{"compound": "CaAg₂Se₂ (calcium silver selenide)", "space_group": "P3̄m1, No. 164", "method": "rev-vdW-DF2", "ρ [g/cm³]": 6.00, "energy above the convex hull of competing phases [meV atom⁻¹]": 28}
{"compound": "Hf8C4N3", "space_group": "C2/m", "method": "DFT (r2SCAN)", "ρ [g/cm³]": 13.05, "energy above the convex hull of competing phases [meV atom⁻¹]": 0, "atomization energy per atom [eV/atom]": 7.80, "DOS(E_F) [per eV per atom]": 0.21}
{"compound": "La-Au compound La₄Au", "space_group": "C2/m, No. 12", "method": "DFT (PBEsol)", "ρ [g/cm³]": 8.06, "energy above the convex hull of competing phases [meV atom⁻¹]": 53, "DOS(E_F) [per eV per atom]": 1.24}
{"compound": "Ca₃Al₂O₆ (calcium aluminum oxide)", "space_group": "R3̄, No. 148", "method": "r2SCAN+rVV10", "ρ [g/cm³]": 3.00, "energy above the convex hull of competing phases [meV atom⁻¹]": 91, "atomization energy per atom [eV/atom]": 6.10, "lab value": "Ca3Al2O6 (Pa-3): density 3.038 g/cm³"}